Simulation summary

## Ag4Al5 in P-1
EAM (force field) results
Hill-averaged shear modulus G<sub>H</sub>: 29.34 GPa
VRH Young's modulus: 80.52 GPa
Hill-averaged Poisson ratio: 0.372
polycrystalline longitudinal sound velocity: 4.799 km s⁻¹
aggregate shear-wave velocity V<sub>S</sub>: 2.165 km s⁻¹
Debye temperature Θ<sub>D</sub> from the average sound velocity: 284.4 K

## Nb2Co2GeGa in Pmc21
MACE-MPA-0 (machine-learned potential) results
Hill-averaged shear modulus G<sub>H</sub>: 57.27 GPa
VRH Young's modulus: 155.6 GPa
Hill-averaged Poisson ratio: 0.358
polycrystalline longitudinal sound velocity: 5.486 km s⁻¹
aggregate shear-wave velocity V<sub>S</sub>: 2.579 km s⁻¹
Debye temperature Θ<sub>D</sub> from the average sound velocity: 355.8 K